Computed values

Calculations on Sc₂RhGa₈ [Cmmm] with r2SCAN-L yield a density of states within about 0.4 eV of the Fermi level of 0.329 states/eV per atom. With DFT (r2SCAN), we obtain for V₈Ni₇Rh [Imm2] a density of states within about 0.4 eV of the Fermi level of 1.182 states/eV per atom. With hybrid DFT (HSE06), we obtain for a niobium atom occupying a tantalum lattice site (Nb_Ta) (site 1 of 2) in HfTa₂MoC₃ [R3m] (1/8 substitution) a density of states within about 0.4 eV of the Fermi level of 0.179 states/eV per atom. Calculations on a tin atom occupying a polonium lattice site (Sn_Po) in La₄PoTe₃ [Pm-3m] (1/4 substitution) with hybrid DFT (HSE06) yield a density of states within about 0.4 eV of the Fermi level of 0.536 states/eV per atom. With BEEF-vdW, we obtain for Y₆PSe₃S₂ [C2/m] a density of states within about 0.4 eV of the Fermi level of 0.387 states/eV per atom. With DFT-PBEsol, we obtain for an iridium atom occupying a cobalt lattice site (Ir_Co) in CoSi₄ [P3₁21] (1/6 substitution) a density of states within about 0.4 eV of the Fermi level of 0.236 states/eV per atom. With DFT-PBEsol, we obtain for Ru4NiAl5 [C2/m] a density of states within about 0.4 eV of the Fermi level of 0.585 states/eV per atom. Calculations on alpha-Cr₅Al₈ [R3m] with AM05 yield a density of states within about 0.4 eV of the Fermi level of 0.860 states/eV per atom, a spin polarisation near the Fermi level of -0.40 % and a largest spin moment on one atom of 0.760 μB. Calculations on a neutral scandium antisite on the bismuth site (Sc_Bi) in Sc₂Ti₂BiSb [I4mm] (30-atom host supercell) with MS-B86bl yield a density of states within about 0.4 eV of the Fermi level of 1.098 states/eV per atom. Calculations on Rh3NiB2 [C2/m] with DFT-PBEsol yield a density of states within about 0.4 eV of the Fermi level of 0.643 states/eV per atom. With BLYP, we obtain for Hf6RuGa2 [P-62m] a density of states within about 0.4 eV of the Fermi level of 0.979 states/eV per atom. With hybrid DFT (HSE06), we obtain for a neutral tin vacancy (V_Sn) (site 1 of 2) in ordered Sn₀.₁₂₅Ge₀.₈₇₅ [Pm] (32-atom host supercell) a density of states within about 0.4 eV of the Fermi level of 0.119 states/eV per atom. Calculations on a lanthanum atom occupying a barium lattice site (La_Ba) in BaIrGa₆ [P4/mmm] (1/4 substitution) with hybrid DFT (HSE06) yield a density of states within about 0.4 eV of the Fermi level of 0.302 states/eV per atom. Calculations on a zirconium atom occupying a molybdenum lattice site (Zr_Mo) in VMoO₅ [P4/n] (1/4 substitution) with DFT (LDA) yield a density of states within about 0.4 eV of the Fermi level of 0.210 states/eV per atom, a net spin moment of the cell of 0.000 μB and a largest spin moment on one atom of 0.000 μB. Calculations on a neutral zinc vacancy (V_Zn) (next to 10 Zn) in SrAuZn₁₁ [P-1] (26-atom host supercell) with DFT (r2SCAN) yield a density of states within about 0.4 eV of the Fermi level of 0.321 states/eV per atom. With r2SCAN+SOC, we obtain for a bismuth atom occupying a tin lattice site (Bi_Sn) in ordered Si₀.₅Ge₀.₂₅Sn₀.₂₅ [Imm2] (1/8 substitution) a density of states within about 0.4 eV of the Fermi level of 0.169 states/eV per atom. Calculations on a tantalum atom occupying a niobium lattice site (Ta_Nb) in NbRu₂Pt [P4/mmm] (1/8 substitution) with r2SCAN+rVV10 yield a density of states within about 0.4 eV of the Fermi level of 0.716 states/eV per atom. With DFT (r2SCAN), we obtain for a phosphorus atom occupying a selenium lattice site (P_Se) in ordered Sc₂Se₀.₅Te₂.₅ [C2/m] (1/4 substitution) a density of states within about 0.4 eV of the Fermi level of 0.222 states/eV per atom. Calculations on a zinc atom occupying a platinum lattice site (Zn_Pt) in WRhPtNi [I-4m2] (1/8 substitution) with HSEsol yield a density of states within about 0.4 eV of the Fermi level of 0.410 states/eV per atom. With AM05, we obtain for Ca2ScAl2Se6 [C2] a density of states within about 0.4 eV of the Fermi level of 0.332 states/eV per atom. With HSE12s, we obtain for a gold atom occupying a silver lattice site (Au_Ag) (site 2 of 3) in Pd₃Ag₅ [Cmmm] (1/20 substitution) a density of states within about 0.4 eV of the Fermi level of 0.225 states/eV per atom. Calculations on an iridium atom occupying a platinum lattice site (Ir_Pt) in L10 CoPt [P4/mmm] (dopant: Ir, 25%) with r2SCAN+SOC yield a density of states within about 0.4 eV of the Fermi level of 0.898 states/eV per atom, a net spin moment of the cell of 9.999 μB, a largest spin moment on one atom of 2.100 μB and a largest orbital moment on one atom, in size of 0.090 μB. With DFT (LDA), we obtain for a neutral titanium antisite on the niobium site (Ti_Nb) in Ti₅NbC₃N₃ [P3m1] (48-atom host supercell) a density of states within about 0.4 eV of the Fermi level of 0.341 states/eV per atom. With DFT (r2SCAN), we obtain for a cadmium atom occupying an indium lattice site (Cd_In) in ordered BaIn₀.₅Ga₁.₅Ge₂ [P-4m2] (1/4 substitution) a density of states within about 0.4 eV of the Fermi level of 0.295 states/eV per atom.